compound, symmetry, system, theory, result
Sr16PdTi15O48, Fm-3m, -, hybrid DFT (HSE06), E_form -3.16 eV per atom
Sr2Ca3V3O13, P-3, -, r²SCAN+U, magnetic moment per atom 0.00 μB/atom
CsScZr₃N₅, R3m, -, r²SCAN+rVV10, shear modulus 100 GPa; elastic modulus (E) 250 GPa
Ag₂Te₃O₈, P-1, -, DFT (r2SCAN), E_form -0.81 eV per atom
Be₂GeSiAs₄, Pc, -, r²SCAN+rVV10, E_form -0.26 eV per atom
ScGaO₃, C2/m, -, hybrid DFT (HSE06), calculated smallest direct gap 5.33 eV
IrPt₅Ge₃, I-4m2, -, DFT (r2SCAN), magnetic moment per atom 0.00 μB/atom
NaLiRh₅CuAu₄In₂₀, Cm, -, DFT (r2SCAN), shear modulus 30 GPa; elastic modulus (E) 81 GPa
Ba8SnO6, Amm2, (100) surface, DFT (r2SCAN), surface energy per unit area 0.36 J m⁻²
Na₂EuInSb₂, Pmc2₁, -, r²SCAN+rVV10, ρ_calc 5.18 g/cm³; signed distance to the hull of all other phases (positive above) 58 meV/atom; cohesive energy per atom 2.81 eV per atom; density of states at the Fermi energy 0.40 per eV per atom
Ba₆Y₆RhPd₂₄Zn₈, Pm-3m, -, DFT (r2SCAN), volume 20.1 Å³ per atom
MnFe₆Al, Cmmm, -, DFT (r2SCAN), volume 12.0 Å³ per atom